DFT results

TlRuF6 (thallium ruthenium fluoride) (space group R-3m, no. 166) by r²SCAN shifted to the HSE06 gap → calculated absorption threshold measured from the band-gap energy 0.17 eV, photon energy hν at the 10 per micron onset of direct absorption 3.03 eV, α_direct at λ = 589 nm 0.00 per μm, maximum theoretical PV efficiency for a 0.5-micrometer-thick absorber (direct absorption only) 6.6 %
Hf-Ti-Nb compound HfTiNb (space group C2/m, no. 12) by r²SCAN → mean atoms-in-molecules (AIM) basin volume for Hf 20.4 Å3, mean atoms-in-molecules (AIM) basin volume for Ti 15.3 Å3, mean atoms-in-molecules (AIM) basin volume for Nb 21.9 Å3
RbAg2SbS4 (space group P3_221, no. 154) by r²SCAN+rVV10 → average QTAIM charge of Rb 0.83 e, average QTAIM charge of Ag 0.43 e, average QTAIM charge of Sb 1.63 e, average QTAIM charge of S -0.83 e
Al8SbAs7 (space group F-43m, no. 216) by r²SCAN + SOC → r2SCAN band gap with spin-orbit coupling 1.25 eV
Mn6ZnGe6 (manganese zinc germanide) (space group P6/mmm, no. 191) by r²SCAN → V_zz at the Mn nucleus -6.11 ×10²¹ V/m², η of the EFG at Mn 0.33, magnitude of the Mn quadrupole coupling constant 48.7 MHz, position of the highest-frequency peak in the manganese NQR spectrum 14.3 MHz, V_zz at the Zn nucleus -4.45 ×10²¹ V/m², η of the EFG at Zn 0.00
Mn-Ir-Ga compound MnIr3Ga2 (space group Cmmm, no. 65) by r²SCAN → Mn 3d partial density of states at the Fermi level per eV per Mn atom 0.21, Ir 5d partial density of states at the Fermi level per eV per Ir atom 0.32, Ga 4s partial density of states at the Fermi level per eV per Ga atom 0.008, Ga 4p partial density of states at the Fermi level per eV per Ga atom 0.072
C9H6OS (space group Pc, no. 7) by r²SCAN+rVV10 → m_h* (3° from a*) 2.7 m0, hole eff. mass (3° from c) 8.0 m0, hole effective mass along the b axis 8.4 m0
Sc3SbTe2 (space group C2/c, no. 15) by r²SCAN+rVV10 → C46 22.1 GPa
thorium silicate (ThSiO4) (space group P2_1/c, no. 14) by r²SCAN → C46 -14.2 GPa
Sc-Pd-Ga compound Sc3Pd4Ga (space group P4/mmm, no. 123) by r²SCAN → worst-axis ρ_0λ 12.5 ×10⁻¹⁶ Ω m²
monazite samarium phosphate by r²SCAN → average electron effective mass 1.40 m0
Mg-Hf-Co compound Mg2HfCo9 (space group R-3m, no. 166) by r²SCAN → magnetic moment per atom 1.15 μB/atom
Y2Ag3SnTe6 (yttrium silver tin telluride) (space group C2/m, no. 12) by r²SCAN+rVV10 → mean atoms-in-molecules (AIM) basin volume for Ag 21.2 Å3, mean atoms-in-molecules (AIM) basin volume for Y 16.4 Å3, mean atoms-in-molecules (AIM) basin volume for Sn 23.6 Å3, mean atoms-in-molecules (AIM) basin volume for Te 37.1 Å3
La2Pd3Si3 (lanthanum palladium silicide) (space group Pmmn, no. 59) by r²SCAN → smallest silicon–silicon separation d_min 2.41 Å, shortest Pd–Si bond length 2.45 Å, shortest La–Pd bond length 3.24 Å, shortest La–Si bond length 3.24 Å
V2Pd9Te (space group P4/mmm) by r²SCAN → density of states at the Fermi level 0.57 per eV per atom
C14H16Cu2I2N2S (space group P-1) by r²SCAN+rVV10 → nitrogen 2p occupation number per atom 3.2, occupied N 2p band centre relative to the VBM -5.63 eV, hydrogen 1s occupation number per atom 0.6, occupied H 1s band centre relative to the VBM -6.82 eV, copper 3d occupation number per atom 9.8, occupied Cu 3d band centre relative to the VBM -1.54 eV